* La2Cu3PtGe4 (P-4m2), neutral La vacancy, 30-atom cell, from the pure elements: SG4 (remark: doubtful: it includes the strain energy of another functional's geometry) energy of formation 5.15 eV
* MgLaSn (P63/mmc), In at the Mg position, 1 in 12: r2SCAN+SOC density of states within about 0.4 eV of the Fermi energy 0.509 states/eV per atom
* MgY2AlN (P4/mmm), O substituting for N, 1 in 8: DFT (LDA) density of states within about 0.4 eV of the Fermi energy 0.283 states/eV per atom
* Sc2CoGa(110) (Fm-3m), 4.5 Å film: DFT-HSE06 (remark: not the ground state) net magnetization 0.02 Bohr magnetons per atom
* NiAs-type TiSe (P63/mmc), Cu at the Ti position, 1 in 18: vdW-DF3-opt1 density of states within about 0.4 eV of the Fermi energy 0.726 states/eV per atom
* NiAu2In (P4/mmm), neutral In-on-Ni antisite defect, 32-atom cell, from the pure elements: r2SCAN+rVV10 energy of formation 0.48 eV
* MnFe3Co(010) (Imm2), 5.2 Å film: MEAM (force field) surface energy γ 2.19 J/m²
* Nb4B2SnAs(11-20) (P-6m2), 6.6 Å film: r2SCAN+SOC WF 4.02 eV
* CrNi2(001) (I4/mmm), 16.0 Å film: HISS (remark: doubtful: it includes the strain energy of another functional's geometry) surface energy γ 2.10 J/m²
* Mg4VO5(001) (I4/m), 6.4 Å film: DFT-r2SCAN (remark: not the ground state) VBM depth below vacuum 1.90 eV
* Ti3Sb(111) (Pm-3m), 11.8 Å film: DFT (LDA) density of states within about 0.2 eV of the Fermi energy 1.386 states/eV per atom
* Ag9ZnIn2 (P4/mmm), neutral Ag interstitial, 24-atom cell, from the pure elements: r2SCAN+D3(BJ)+SOC (remark: doubtful: it includes the strain energy of another functional's geometry) energy of formation 2.66 eV